Compound & Space group & System & Functional & Remark & Result & measured \\
\hline
ScNiGe & P$\bar{6}$2m & - & TASK & - & electronic density of states near the Fermi level (within about 0.2 eV) 0.545 states/eV per atom & - \\
ordered Hf$_{0.5}$Ti$_{0.5}$SnC$_2$ & P3m1 & - & r²SCAN & - & cell volume per atom 15.3 Å^3/atom & - \\
Zr$_2$InN & R3m & - & GGA-PBEsol & without LO-TO splitting & ω$_{max}$(Γ) 521 1/cm & - \\
ordered VSeBr$_{0.5}$Cl$_{0.5}$ & Pm & - & r2SCAN+D3(BJ) & - & cell volume per atom 22.2 Å^3/atom & - \\
SnGeSi & P3m1 & - & GGA-PBEsol & - & formation enthalpy 0.09 eV atom⁻¹ & - \\
Pd$_2$Cu$_2$InSn & I4mm & biaxial ε$_∥$ = +1.6%, (110) plane & r²SCAN & - & lowest q = 0 optical phonon frequency ν$_{opt}$ (minus sign if imaginary) 67.17 1/cm & - \\
LiY$_2$O$_3$H & Immm & - & GGA-PBEsol & - & calculated minimum direct energy gap 3.204 eV & - \\
dicobalt carbide & Pnnm & under uniaxial strain of +1.2% in the [100] direction & GGA-PBEsol & - & lowest q = 0 optical phonon frequency ν$_{opt}$ (minus sign if imaginary) 141.2 1/cm & - \\
ordered CuIn$_{0.5}$Ga$_{0.5}$ & P4/mmm & - & MACE-MPA-0 (machine-learned potential) & - & lowest q = 0 optical phonon frequency ν$_{opt}$ (minus sign if imaginary) 65.46 1/cm & - \\
LuLaN2 & R-3m & - & GGA-PBEsol & - & bulk modulus B$_0$ 151 GPa & - \\
Ti$_3$Ir$_2$Pt & P4/mmm & - & AM05 & - & formation enthalpy -0.86 eV atom⁻¹ & - \\
ZrRh2Cu & Fm-3m & - & SevenNet-l3i5 (machine-learned potential) & - & bulk modulus B$_0$ 172 GPa & - \\
Cu$_3$AgCl$_4$ & I$\bar{4}$2m & - & evGW@r2SCAN & - & calculated minimum direct energy gap 2.212 eV & - \\
Pb2MnTeO6 & Fm-3m & - & HSE & not the ground state & maximum spin magnetic moment on a single atom 4.397 μ_B & - \\
NbTaV & Imma & +1.5% [100]/[001] shear strain & r²SCAN & - & calculated band gap 0.00 eV & - \\
Cd3HgZn2Te6 & P3m1 & - & WC & - & formation enthalpy -0.33 eV atom⁻¹ & - \\
ordered Mg$_{0.125}$Zn$_{0.875}$S$_{0.625}$Se$_{0.375}$ & P3m1 & - & r²SCAN & - & cell volume per atom 21.1 Å^3/atom & - \\
VIr2Rh & P4/mmm & -1% biaxial strain in the (110) plane & optB88-vdW & - & cell volume per atom 13.8 Å^3/atom & - \\
MgYCu$_3$Ag & R3m & - & HSE & - & formation enthalpy -0.21 eV atom⁻¹ & - \\
CoSnF$_6$ & R$\bar{3}$ & - & MACE-MPA-0 (machine-learned potential) & - & lowest q = 0 optical phonon frequency ν$_{opt}$ (minus sign if imaginary) 89.47 1/cm & - \\
Zr$_4$CuPdAs$_6$ & I$\bar{4}$2m & - & r²SCAN & doubtful & enthalpy of mixing ΔH$_{mix}$ from the P$\bar{4}$m2 end members Zr$_2$PdAs$_3$ and Zr$_2$CuAs$_3$ -5.955 meV per atom & - \\
TiNiCuAl & F$\bar{4}$3m & - & HSE & doubtful: it includes the strain energy of another functional's geometry & formation enthalpy -0.50 eV atom⁻¹ & - \\
ordered In$_{0.6}$Al$_{0.4}$As & R3m & under uniaxial strain of +3% in the [0001] direction & MACE-MPA-0 (machine-learned potential) & - & lowest q = 0 optical phonon frequency ν$_{opt}$ (minus sign if imaginary) 32.50 1/cm & - \\
ordered MoS$_{0.25}$Te$_{1.75}$ & P3m1 & under uniaxial strain of -2% in the [0001] direction & LDA & - & cell volume per atom 22.4 Å^3/atom & - \\
WTi$_3$C$_4$ & P$\bar{6}$m2 & - & AM05 & - & cell volume per atom 10.5 Å^3/atom & - \\
SrMg$_2$Ti$_2$O$_7$ & Imm2 & 8 GPa & GW (G₀W₀@PBE) & - & calculated minimum direct energy gap 4.644 eV & - \\
KCd$_2$InSe$_4$ & I$\bar{4}$2m & biaxial ε$_∥$ = +1%, (001) plane & MACE-MPA-0 (machine-learned potential) & doubtful: it relaxed to a cell whose proportions differ from the given one's by over 8%; without LO-TO splitting & ω$_{max}$(Γ) 196 1/cm & - \\
CdSbCl & P2$_1$/m & - & r2SCAN+D3(BJ) & doubtful: it relaxed to a cell whose proportions differ from the given one's by over 8% & conduction-band effective mass 0.23 m_e & - \\
TaGa2Al & I4/mmm & - & r²SCAN & - & ρλ figure of merit for basal-plane transport 72.69 10⁻¹⁶ Ω m²; ρλ product along [001] 27.73 10⁻¹⁶ Ω m² & - \\
LaOs$_2$Si$_2$ & I4/mmm & - & r2SCAN+rVV10 & - & cell volume per atom 17.8 Å^3/atom & - \\
Ta$_2$WTi$_2$C$_5$ & P3m1 & - & optB88-vdW & doubtful: it includes the strain energy of another functional's geometry & formation enthalpy -0.28 eV atom⁻¹ & - \\
monoclinic InSe & C2/m & +1.12% shear strain between [010] and [100] & LDA & - & calculated minimum direct energy gap 1.075 eV & unstrained InSe (layered): smallest direct gap 1.42 eV (optical) \\